Computed values

SnS-type SnGeSSe monolayer with an upper Ge–S sublayer and a lower Sn–Se sublayer, polar initial guess, then relaxed; GGA-PBEsol (remark: not checked against measurements); armchair lattice constant 4.337 angstrom; lattice parameter (zigzag) 3.935 angstrom; geometric thickness (between the outermost planes of atomic centers) 2.65 angstrom; in-plane polar displacement of the cations along the armchair (AC) direction 0.378 angstrom; 2D in-plane polarization P$_{in}$ 321 pC/m; electrostatic potential difference (top vacuum minus bottom vacuum) -0.408 V
one monolayer of SiGeTe$_{2}$ in the SnS structure type, oriented with Si,Te above and Ge,Te below, polar initial guess, then relaxed; GGA-PBEsol (remark: not checked against measurements; another form is lower than the polar one); armchair lattice constant 4.208 angstrom; lattice parameter (zigzag) 4.121 angstrom; geometric thickness (between the outermost planes of atomic centers) 2.97 angstrom; in-plane polar displacement of the cations along the armchair (AC) direction 0.218 angstrom; 2D in-plane polarization P$_{in}$ 323 pC/m; electrostatic potential difference (top vacuum minus bottom vacuum) -0.156 V